Within optB88-vdW, Zn2Ni3CoSc6 (I4mm) (-0.8% isotropic strain within the (001) plane) is found to have a computed band gap of 0.00 eV.
LiKO (P4/nmm) was studied in TASK, where its computed band gap equals 6.23 eV.